Simulation summary

We ran r2SCAN meta-GGA on Fe₅Rh₃ (Cmmm) and found that its N(EF) is 0.28 per eV per atom.
When V₂SnC (R-3m) is calculated with r2SCAN meta-GGA, the interband ε2 at 0.5 eV is 56, the interband ε2 at 0.75 eV is 60, the interband ε2 at 1 eV is 40, the interband ε2 at 1.25 eV is 33, the interband ε2 at 1.5 eV is 25 and the interband ε2 at 2 eV is 18.
We ran r²SCAN+U on GaCrMoO₆ (P4₂nm) and found that its largest on-site spin moment (sphere-integrated) is 2.37 μ_B and its energy by which the best altermagnetic configuration is favored over the best non-altermagnetic one is -2.0 meV per magnetic atom.
We ran r2SCAN meta-GGA on Sc₄AuC₂As (P-6m2) and found that its abs. cross section per particle volume (small sphere in water, 400–700 nm) is 15 μm²/μm³ and its abs. cross section per particle volume (small sphere in water, 700–1350 nm) is 7.0 μm²/μm³.
When SrPd₆Ga₁₂ (R-3m) is calculated with r2SCAN meta-GGA, the Re(ε) at 633 nm is -6.7 and the ε″(633 nm) is 31.
When La₅Pd₅Pt₂ (C2/m) is calculated with r2SCAN meta-GGA, the D(EF) with spin-orbit interaction is 0.63 per eV per atom.
When LaB₃O₆ (P2₁/c) is calculated with r2SCAN meta-GGA, the EFG tensor eigenvalue Vzz for La is 14.1 ×10²¹ V/m², the lanthanum electric field gradient (EFG) asymmetry parameter is 0.73, the absolute value of the nuclear quadrupole coupling constant of lanthanum is 70.3 MHz and the highest nuclear quadrupole resonance frequency of lanthanum is 14.2 MHz.
We ran r2SCAN meta-GGA on La₅Ir₂Ag₂ (Cmce) and found that its ρλ along the worst axis is 30.2 ×10⁻¹⁶ Ω m².
We ran r2SCAN meta-GGA on CaPd₂GeSi (I4mm) and found that its nearest-neighbour Pd–Si distance is 2.43 Å, its nearest-neighbour Ge–Si distance is 2.44 Å and its nearest-neighbour Ca–Ge distance is 3.22 Å.
We ran r2SCAN meta-GGA on Sr₂Sc₂O₅ (P4/mmm) and found that its ΔE_hull is 89 meV atom⁻¹, its cohesive energy (E_coh) is 6.28 eV per atom and its density ρ is 4.41 g/cm^3.
When the 119Sn Mössbauer spectrum of Sn2PTe (R-3m) is calculated with r²SCAN+rVV10, the Sn Mössbauer isomer shift with respect to CaSnO₃ or SnO₂ is 2.91 mm/s, the QS(Sn) is -0.12 mm/s, the EFG tensor eigenvalue Vzz for Sn is 1.48 ×10²¹ V/m² and the tin electric field gradient (EFG) asymmetry parameter is 0.00.
When Ca3LaTe4 (I4/mmm) is calculated with r²SCAN+rVV10, the interband ε2 at 3 eV is 2.6 and the interband ε2 at 5 eV is 8.9.